Simulation summary

Formula  System  Theory  Remark  Reaction energy (from the free gas and the empty glass, negative if favourable) [eV]
amorphous GeS2  reaction Ge-S + NH3 → Ge-NH2 + H-S of one molecule with one Ge-S bond, at one 2.23 Å bond picked as typical, with the attacked Ge bonded to 4 S, and the leaving S to 2 Ge at an angle of 109° to the bond  rev-vdW-DF2 on r²SCAN+rVV10 geometries  the same calculation in r2SCAN+rVV10 missed its lab check on reaction energies; a learned potential made the glass; other bonds change too  0.49